Simulation summary

AlCu₃Nb₂ (P6₃/mmc, No. 194), (10-10) surface, slab thickness = 4.3 Å
functional: HSE12s
highest spin moment of any atom: 0.748 μB

chalcopyrite ZnSiAs2 (I-42d)
functional: PBEsol
E_f: -0.17 eV/atom
observed: formation enthalpy = -92.9 kJ/mol